DFT results

0.50 ML O/W(110) in the (2×1) phase (3-fold hollow sites), reaction [C4H9S]* + MoCl5 → Cl* + [C4H9S]MoCl4* at a full inhibitor layer of butanethiol (bound by BuSH → C4H9S* + ½ H2; 5.3 per nm²), less one molecule per cell,, surface cell area 1.70 nm² by r2SCAN+rVV10 (remark: not checked against measurements; the reference layer relaxed to a lower form; the top may be a constrained point on the way into the layer) → E_TS − E(separated reactants) -1.52 eV
pristine Ru(0001), reaction [C11H26NSi]* + HfCp(NMe2)3 → NMe2* + [C11H26NSi]Hf(C5H5)(NMe2)2* (HfCp(NMe2)3 = (cyclopentadienyl)tris(dimethylamido)hafnium) at a full inhibitor layer of (dimethylamino)dimethyl(octyl)silane (bound by SiMe2(nOct)(NMe2) → SiC12H28N* + ½ H2; 1.9 per nm²), less one molecule per cell,, surface cell area 1.57 nm² by optB88-vdW//r2SCAN+rVV10 (remark: not checked against measurements; from a constrained structure, not a true saddle; the reference layer relaxed to a lower form) → E_TS − E(separated reactants) 2.00 eV, ΔE‡ (from the adsorbed state) 3.36 eV
amorphous HfO2 with 6.7 OH per nm², reaction O-H* + Hf(NMe2)4 → O-Hf(NMe2)3* + HNMe2 (Hf(NMe2)4 = tetrakis(dimethylamido)hafnium) at a full inhibitor layer of 1-octanethiol (bound by OctSH + OH* → C8H17S* + H2O; 4.2 per nm²), 1.19 nm² cell by rev-vdW-DF2//r2SCAN+rVV10 (remark: not checked against measurements; from a constrained structure, not a true saddle; one patch of a glass that a learned potential made) → E_TS − E(separated reactants) 4.79 eV, ΔE‡ (from the adsorbed state) 5.37 eV, transition-state energy difference between the inhibited and uninhibited surfaces (inhibited − uninhibited, each at its best site) 6.46 eV
clean TiN(100), reaction [C6H6N]* + WOCl4 → Cl* + [C6H6N]WOCl3 at a full inhibitor layer of aniline (bound by aniline → C6H6N* + ½ H2; 4.5 per nm²), surface cell area 1.78 nm² by optB88-vdW//r2SCAN+rVV10 (remark: not checked against measurements; from a constrained structure, not a true saddle; the top may be a constrained point on the way into the layer) → E_TS − E(separated reactants) 0.76 eV